DFT results

[DFT-PBE] wurtzite aluminum nitride, -1.5% uniaxial strain along [11-20]: mean transverse strain = 0.356 %